First-principles data

Hf2ReCo(211) [Fm-3m] was studied in r2SCAN, where its work function Φ equals 3.72 eV.
Within r2SCAN, Pd2Hg2Al(170) [Cmmm] is found to have a work function Φ of 4.49 eV.
NiIr(100) [Pnma] was studied in r2SCAN, where its work function Φ equals 5.18 eV.
Zr4NbGe3(411) [I4/mcm] was studied in r2SCAN, where its work function Φ equals 3.73 eV.
Within r2SCAN, NiCu2Au5(112) [P4/mmm] (NSP calculation) is found to have a work function Φ of 5.07 eV.
The (11-20) surface of LiZr2O3 [P63/mcm] was studied in r2SCAN, where its work function Φ equals 3.30 eV.
Al3Si(111) [Pm-3m] was studied in r2SCAN, where its work function Φ equals 4.09 eV.
KCu3O4(110) [Pm-3n] was studied in r2SCAN+U+rVV10, where its work function Φ equals 5.77 eV.
Within r2SCAN, the (11-20) surface of Li3Rh3Pd2In2 [R-3m] is found to have a work function Φ of 4.25 eV.
CuAl2-type iron digermanide(312) was studied in r2SCAN, where its work function Φ equals 4.41 eV.
SrCoGa6(101) [P4/mmm] (NSP calculation) was studied in r2SCAN, where its work function Φ equals 3.19 eV.
Within r2SCAN, the (33-2) surface of V3Mn5Si16 [C2/m] is found to have a work function Φ of 4.39 eV.
Within r2SCAN, SrMgPd(112) [Pnma] is found to have a work function Φ of 3.06 eV.
LaRuOsSi2(100) [Cmme] was studied in r2SCAN, where its work function Φ equals 2.02 eV.
The (11-22) surface of K2Hg [P63/mmc] was studied in r2SCAN+rVV10, where its work function Φ equals 2.21 eV.
The (010) surface of Zr2Si3Se [Cmcm] was studied in r2SCAN, where its work function Φ equals 4.89 eV.
Within r2SCAN, Ti2GaGeC(001) [P2_1/m] is found to have a work function Φ of 4.69 eV.
The (10-10) surface of Hf3Zr9O4 [R32] was studied in r2SCAN, where its work function Φ equals 3.13 eV.
Within r2SCAN, RuIrZn6(11-20) [P-3m1] is found to have a work function Φ of 4.40 eV.
Ta3Se2(001) [I4/mmm] was studied in r2SCAN+D4, where its work function Φ equals 3.74 eV.
Within r2SCAN, Mo3As(100) [Pm-3n] is found to have a work function Φ of 4.21 eV.
Within r2SCAN, Ta2NbRu(211) [Fm-3m] is found to have a work function Φ of 3.92 eV.
Within r2SCAN, Ti2BN(10-18) [P6_3/mmc] is found to have a work function Φ of 3.61 eV.
Within r2SCAN, Cu2AsO4(101) [I4_1/amd] is found to have a work function Φ of 5.24 eV.